HBr adsorbed on fluorinated rutile GeO2(110), with 5.6 terminal F and 5.6 bridging F per nm² (coverage 0.93 per nm², intact) was studied in r2SCAN+rVV10, where its shortest non-bonded adsorbate H to surface F distance equals 2.35 Å and its largest Br-H bond length change upon adsorption equals 0.005 Å.